Simulation summary

crystal	case	functional	remark	result
otherwise bare Si(001)-2×1 surface with rebonded SB-type steps	reaction CH3* + H* → CH4(g) (recombinative desorption) at the two atoms of the upper terrace's last dimer (Si-CH3 and Si-H), 4.73 nm² cell	rev-vdW-DF2//r²SCAN+rVV10	not checked against measurements; its electronic state is in doubt; other bonds change too; the steps were kept buckled, though a level form with spins is lower in some methods	E_des (product) 0.05 eV
bare α-quartz SiO₂(0001) reconstructed into surface Si–O–Si bridges	etch step (*O)2SiF2 + HF(g) + NH3(g) → (*O)SiF3 + *OH + NH3(g) (HF breaking the Si-O back bond, with NH3 as the proton's relay; once the site has reacted with 2 HF), 1.44 nm² cell	RPBE//r²SCAN+rVV10	not checked against measurements; a better way to the gas may need less	energy required to desorb the volatile reaction product 0.41 eV